Formula & System & Functional & Remark & Φ$_{bare}$ [eV] \\
\hline
clean Mo(110) & ordered monolayer of the phosphonic acid C18H39O3P (R-PO(OH)2 → RPO3H* + ½ H2, R = octadecyl), molecules packed at 4.77 per nm², 1 to a cell & optB88-vdW on rev-vdW-DF2 geometries & not checked against measurements; noisy by about 0.05 eV & 4.85 \\
clean Cu(100) & ordered monolayer of the phosphonic acid C8H19O3P (R-PO(OH)2 → RPO3H* + ½ H2, R = octyl), molecules packed at 3.94 per nm², 1 to a cell & optB88-vdW on rev-vdW-DF2 geometries & not checked against measurements; noisy by about 0.05 eV & 4.88 \\
clean Ag(111) & ordered monolayer of the phosphonic acid C4H11O3P (R-PO(OH)2 → RPO3H* + ½ H2, R = butyl), molecules packed at 4.63 per nm², 1 to a cell & optB88-vdW on rev-vdW-DF2 geometries & not checked against measurements; noisy by about 0.05 eV & 4.78 \\
clean Au(111) & ordered monolayer of the thiol C4H10S (R-SH → RS* + ½ H2, R = butyl), molecules packed at 5.49 per nm², 2 to a cell & r²SCAN+rVV10 on rev-vdW-DF2 geometries & not checked against measurements; without the herringbone reconstruction & 5.28 \\
bare Ir(111) & ordered monolayer of the thiol C8H18S (R-SH → RS* + ½ H2, R = octyl), 5.24 molecules per nm², 1 per cell & r²SCAN+rVV10 on rev-vdW-DF2 geometries & not checked against measurements & 5.64 \\
clean W(110) & ordered monolayer of the thiol C8H18S (R-SH → RS* + ½ H2, R = octyl), molecules packed at 4.04 per nm², 2 to a cell & optB88-vdW on rev-vdW-DF2 geometries & not checked against measurements; noisy by about 0.05 eV & 5.07 \\
clean Ru(0001) & ordered monolayer of the thiol C11H24S (R-SH → RS* + ½ H2, R = undecyl), molecules packed at 5.29 per nm², 1 to a cell & optB88-vdW on rev-vdW-DF2 geometries & not checked against measurements; noisy by about 0.05 eV & 5.31 \\
bare Co(0001) & ordered monolayer of the alkyne C14H26 (R-C≡CH → RCC* + ½ H2, R = dodecyl), 5.44 molecules per nm², 2 per cell & optB88-vdW on rev-vdW-DF2 geometries & not checked against measurements; noisy by about 0.05 eV & 5.24 \\